First-principles data

| compound | symmetry | case | method | remark | result |
|---|---|---|---|---|---|
| rutile TiO2 | P42/mnm, #136 | defect pair of H in an interstitial position and H in an interstitial position, charge 0, spin 1, about C1 symmetry, nucleus: H with 1 O at 0.98 Å and 1 Ti at 2.38 Å, part of the defect, 4.92 Å from the atom with the most spin | HSE06 | - | ¹H isotropic hyperfine coupling constant -0.01 MHz; ¹H dipolar hyperfine coupling T (A∥ = a_iso + 2T) 1.28 MHz; Voronoi atomic spin population ρ 0.001 electrons |
| low quartz (SiO2) | - | defect pair of a substitutional P impurity at the Si site and H in an interstitial position, charge -1, spin 1/2, about C1 symmetry, nucleus: H with 1 P at 1.44 Å, part of the defect, 1.44 Å from the atom with the most spin | DD-PBE0 on HSE06 geometries | this charge is never the stable one | ¹H isotropic hyperfine coupling constant 179 MHz; ¹H dipolar hyperfine coupling T (A∥ = a_iso + 2T) 4.83 MHz; Voronoi atomic spin population ρ 0.131 electrons |
| GaAs | - | defect pair of the As vacancy and H in an interstitial position, charge -1, spin 1/2, about C1 symmetry, nucleus: H with 1 Ga at 1.58 Å, part of the defect, 2.56 Å from the atom with the most spin | DD-PBE0 on HSE06 geometries | this charge is never the stable one | ¹H isotropic hyperfine coupling constant 3.66 MHz; ¹H dipolar hyperfine coupling T (A∥ = a_iso + 2T) 4.75 MHz; Voronoi atomic spin population ρ 0.064 electrons |
| hexagonal La2O3 | - | defect pair of H in an interstitial position and H in an interstitial position, charge -1, spin 1/2, about C2 symmetry, nucleus: H with 6 O at 2.55 to 2.56 Å and 6 La at 2.63 to 2.66 Å, part of the defect, 3.96 Å from the atom with the most spin | r2SCAN on HSE06 geometries | this charge is never the stable one | ¹H isotropic hyperfine coupling constant 1.74 MHz; ¹H dipolar hyperfine coupling T (A∥ = a_iso + 2T) 1.05 MHz; Voronoi atomic spin population ρ 0.001 electrons |
| Si | - | defect pair of Fe in an interstitial position and H in an interstitial position, charge +1, spin 1, about Cs symmetry, nucleus: H with 2 Si at 1.64 to 1.72 Å, part of the defect, 3.09 Å from the atom with the most spin | r2SCAN on HSE06 geometries | - | ¹H isotropic hyperfine coupling constant -56.7 MHz; ¹H dipolar hyperfine coupling T (A∥ = a_iso + 2T) 2.65 MHz; Voronoi atomic spin population ρ -0.049 electrons |
| InGaZnO4 | P2/m, #10 | defect pair of F in an interstitial position and H in an interstitial position, Ga and Zn ordered in rows, charge +1, spin 1/2, about C1 symmetry, nucleus: H with 1 O at 0.97 Å, part of the defect, 5.74 Å from the atom with the most spin | DD-PBE0 on HSE06 geometries | a lower, rearranged state exists | ¹H isotropic hyperfine coupling constant -0.07 MHz; ¹H dipolar hyperfine coupling T (A∥ = a_iso + 2T) 0.83 MHz; Voronoi atomic spin population ρ 0.000 electrons |
| α-Al2O3 | - | defect pair of H in an interstitial position and H in an interstitial position, charge +1, spin 1/2, about C1 symmetry, nucleus: H with 1 H at 1.14 Å, part of the defect and with the most spin | r2SCAN on HSE06 geometries | this charge is never the stable one | ¹H isotropic hyperfine coupling constant 1190 MHz; ¹H dipolar hyperfine coupling T (A∥ = a_iso + 2T) 10.2 MHz; Voronoi atomic spin population ρ 0.468 electrons |
| monoclinic HfO2 | P21/c | interstitial H next to interstitial N, charge +1, spin 1/2, about C1 symmetry, nucleus: H with 1 N at 1.05 Å and 1 Hf at 2.48 Å, part of the defect, 1.05 Å from the atom with the most spin | HSE06 | this charge is never the stable one | ¹H isotropic hyperfine coupling constant -45.4 MHz; ¹H dipolar hyperfine coupling T (A∥ = a_iso + 2T) 24.3 MHz; Voronoi atomic spin population ρ 0.037 electrons; s-orbital spin population in the atom's PAW sphere -0.011 electrons; PAW-sphere p spin population of the atom 0.006 electrons |
| zinc blende Si0.5Ge0.5 | - | H in an interstitial position, an ordered alloy, charge 0, spin 1/2, about C3v symmetry, nucleus: H with 1 Si at 1.58 Å, part of the defect, 4.33 Å from the atom with the most spin | r2SCAN on HSE06 geometries | this charge is never the stable one; probably depends on the cell's size; sensitive to the k-mesh; rough, as it's sensitive to the k-mesh | ¹H isotropic hyperfine coupling constant 62.3 MHz; ¹H dipolar hyperfine coupling T (A∥ = a_iso + 2T) -0.02 MHz |
| wurtzite AlN | P63mc | O on N's site next to interstitial H, charge +1, spin 1/2, about Cs symmetry, nucleus: H with 3 Al at 1.96 to 2.02 Å and 3 N at 2.08 to 2.14 Å, part of the defect and with the most spin | r2SCAN on HSE06 geometries | this charge is never the stable one | ¹H isotropic hyperfine coupling constant 1113 MHz; ¹H dipolar hyperfine coupling T (A∥ = a_iso + 2T) 2.77 MHz; Voronoi atomic spin population ρ 0.510 electrons |
| 4H-SiC | - | defect pair of H in an interstitial position and O in an interstitial position, 4H polytype, charge 0, spin 1/2, about C1 symmetry, nucleus: H with 1 C at 1.09 Å, part of the defect, 2.24 Å from the atom with the most spin | r2SCAN on HSE06 geometries | this charge is never the stable one | ¹H isotropic hyperfine coupling constant -0.80 MHz; ¹H dipolar hyperfine coupling T (A∥ = a_iso + 2T) 1.53 MHz; Voronoi atomic spin population ρ 0.010 electrons |
| bixbyite In2O3 | Ia-3 | N on O's site next to interstitial H, charge +1, spin 1/2, about C1 symmetry, nucleus: H with 1 O at 0.98 Å, part of the defect, 3.83 Å from the atom with the most spin | PBEsol on HSE06 geometries | this charge is never the stable one | ¹H isotropic hyperfine coupling constant -0.54 MHz; ¹H dipolar hyperfine coupling T (A∥ = a_iso + 2T) 0.98 MHz; Voronoi atomic spin population ρ 0.000 electrons |